Calculated properties

We ran RPBE//r2SCAN+rVV10 on the etch step (*O)2Si(OH)2 + H2O(g) → (*O)Si(OH)3 + *OH (H2O breaking the Si-O back bond, with a neighbouring group of the surface as the proton's relay; once the site has reacted with 1 H2O) on OH-functionalized amorphous SiO2 at 4.1 OH/nm² (reacting Si initially has O nearest neighbors at 1.61, 1.63, 1.63 and 1.63 Å and loses its bond to the one at 1.63 Å, 1.45 nm² cell) (remark: r2SCAN+rVV10 missed its lab check on barriers; one patch of a glass that a learned potential made; one site of one small amorphous model; the surface is metastable, as it has a lower form) and found that its activation barrier relative to the adsorbed reactants is 1.99 eV, its transition-state energy relative to the separated reactants is 1.70 eV and its E_a (reverse) is 1.76 eV.

We ran HSE06-D3(BJ)//r2SCAN+rVV10 with a CCSD(T) cluster correction on the etch step (*Si)GeH2F + HCl(g) → *SiH + GeH2ClF(g) (HCl breaking the last Ge-Si back bond) on Si(111) surface with each topmost Si atom bonded to one H atom (A_cell = 1.15 nm²) (remark: r2SCAN+rVV10 missed its lab check on barriers) and found that its activation barrier relative to the adsorbed reactants is 1.86 eV, its transition-state energy relative to the separated reactants is 1.56 eV and its reverse barrier from the adsorbed products is 1.98 eV.